Simulation summary

formula, space group, method, formation enthalpy [eV/atom]
LiReAl₂, "I4/mmm, tetragonal", r²SCAN, -0.21